Calculated properties

According to r²SCAN+rVV10, a t-HfO2 (110) slab in vacuum (P42/nmc, 6 cation layers) (indexed with a = 3.6 Å, b = 3.6 Å, c = 5.2 Å, coverage of 4 H2O per 26 Å² on each surface) (remark: not checked against measurements) has a change from the bulk in the spacing between cation layers 1 and 2 (counted from the surface, mean of both faces) of 0.0 %, a change from the bulk in the spacing between cation layers 2 and 3 (counted from the surface, mean of both faces) of -0.3 % and a change from the bulk in the spacing between cation layers 3 and 4 (counted from the surface, mean of both faces) of 0.1 %.
According to r²SCAN+rVV10, a vacuum-separated Hf0.5Zr0.5O2 (001) slab containing 2 cation planes and constructed from the non-centrosymmetric orthorhombic structure (space group Pca2_1) (bulk P ∥ c, alternating Hf/Zr planes, unpassivated, faces labeled by P as cut) (remark: this method missed its lab check; the film left that phase as it relaxed, and what it became depends on the search) has a change from the bulk in the spacing between cation layers 1 and 2 (counted from the polarization's positive face) of 9.1 %.
At the r²SCAN+rVV10 level, a free-standing (001) film of 2 cation layers cut from tetragonal (P42/nmc) ZrO2 (indexed on a 3.6 × 3.6 × 5.2 Å cell, with 2 × (O replaced by 2 F) on each face per 26 Å² cell) (remark: not checked against measurements; the film left that phase as it relaxed, and what it became depends on the search) shows a change from the bulk in the spacing between cation layers 1 and 2 (counted from the surface, mean of both faces) of 4.1 %.